First-principles data

N on O's site with added H near the interface of amorphous Al2O3 on β-Ga2O3(-201), at a depth of 3.3 Å inside the β-Ga<sub>2</sub>O<sub>3</sub>, measured from interface 1 | r²SCAN (remark: one site in one model; one charge is only metastable; the passivant doesn't stay bonded at the defect; the same calculation in HSE06 missed its lab check) | (+1/0) charge transition level above the VBM of β-Ga<sub>2</sub>O<sub>3</sub>: -0.01 eV
near-interfacial V_O center in the SiO<sub>2</sub> (amorphous)/β-Ga<sub>2</sub>O<sub>3</sub>(-201) stack, 3.0 Å into β-Ga<sub>2</sub>O<sub>3</sub> from interface 2, site bonded to 4 Ga | r²SCAN (remark: one site in one model; includes a wider rearrangement of the stack; not converged with the cell's size; the same calculation in HSE06 missed its lab check) | (+2/0) charge transition level above the VBM of β-Ga<sub>2</sub>O<sub>3</sub>: 2.47 eV